formula; space group; system; expt.; functional; remark; formation enthalpy [eV per atom]
WN; P63mc; -; WN (phase not stated): formation enthalpy -24 kJ/mol; PET-OMAD-S (machine-learned potential); -; -0.39
Cu₂MgS₂Se; #156; -; -; PBE; -; -0.45
ordered Hf₀.₂₅Zr₀.₇₅O₂; #139; -; -; MACE-MPA-0 (machine-learned potential); -; -3.50
CoCuLi₂O₃; #136; -; -; PBE+U; -; -1.47
GeHg₂Se₄; #40; -; -; LDA; -; -0.13
Fe₄N; #166; -; Fe4N (roaldite, Pm-3m): formation enthalpy -11.1 kJ/mol, or -0.023 eV/atom (298.15 K); LDA; doubtful: it includes the strain energy of another functional's geometry; -0.08
Li2Ag4O3; P-3m1; -; -; LDA; -; -0.70
BaGe4; I4/mmm; -; -; PET-OMat-S (machine-learned potential); -; -0.26
As₂O₃; #56; -; As4O6 (monoclinic, P21/c): formation enthalpy -1309.6 kJ/mol (298 K); SCAN; doubtful: it includes the strain energy of another functional's geometry; -1.28
Sn4Ge3Si3; Imm2; -; -; PBEsol; doubtful: it includes the strain energy of another functional's geometry; 0.13
AlN₆Sc₅; #12; -; -; PET-MAD-S 1.6 (machine-learned potential); -; -2.05
Cr₂MoN₅Ti₂; #160; -; -; SevenNet-l3i5 (machine-learned potential); -; -0.88
Co3Pt2Ni3; P4mm; -; -; LDA; -; -0.06
Al₂As₂InSb; #44; -; -; PET-OMAD-S (machine-learned potential); -; -0.25
Co₂RuTa; #123; -; -; PBE; -; -0.21
SSeSn; -; atomically thin sheet; -; r²SCAN; -; -0.45
ordered Mg₀.₃₇₅Zn₀.₂₅Cd₀.₃₇₅Se; #6; -; -; LDA; -; -0.82
Al₂LaO₆Y; #121; -; -; PBE; doubtful: it includes the strain energy of another functional's geometry; -3.23
ordered Co₂In₀.₅Ga₀.₅; #187; -; -; PET-OMat-S (machine-learned potential); -; 0.16
GeHfO₆Si; #3; -; -; PBE; -; -2.47
ordered W₀.₇₅Mo₀.₂₅Ge₀.₂₅Si₁.₇₅; #107; -; -; PBE; -; -0.31
B₆Mn₂₁Pb₂; #225; -; -; PBE; -; -0.03
GaIn₂P₃; #156; -; -; PBE+D3(BJ); -; -0.27
FeNiV₆; #200; -; -; PBE; -; -0.17
AuPdSn2; P-31m; -; -; LAK; doubtful: it includes the strain energy of another functional's geometry; -0.10
Cr₂Fe₆P₃; #59; -; -; PBE; -; -0.36
GeO₃Si; #221; -; -; PBE; -; -1.69
Be₂BiI; #156; -; -; PBE+D3(BJ); -; 0.28
ordered PdRuGe₀.₅Si₀.₅; #187; -; -; MACE-MPA-0 (machine-learned potential); -; -0.20
SrAl2HfO6; I-42m; -; -; BLYP; doubtful: it includes the strain energy of another functional's geometry; -3.09
IrPdSi₂; #26; -; -; MACE-MPA-0 (machine-learned potential); -; -0.62
BaCaNbO₆Y; #216; -; -; PBE; -; -3.00